## Σ7 (321)[-111] symmetric tilt grain boundary in diamond-cubic C
r²SCAN results
shortest C-C distance: 1.47 Å